Simulation summary

[DFT (r2SCAN)] La4NiPt3Si4 (C2), at 0.5 GPa: near-Fermi-level density of states (DOS, window half-width ≈ 0.4 eV) = 0.635 states/eV per atom
[hybrid DFT (HSE06)] Cr8Al3B (P422), on the lattice of W8Al3B: near-Fermi-level density of states (DOS, window half-width ≈ 0.4 eV) = 0.438 states/eV per atom
[HSEsol+SOC] ordered Ta5Mo0.5W0.5 (C2/m): near-Fermi-level density of states (DOS, window half-width ≈ 0.4 eV) = 0.911 states/eV per atom, Ta5Mo–Ta5W mixing energy (P2/m endmembers as reference) = -0.263 meV per atom
[BEEF-vdW] Ag2Au4BaSrZn4 (C2/m): near-Fermi-level density of states (DOS, window half-width ≈ 0.4 eV) = 0.376 states/eV per atom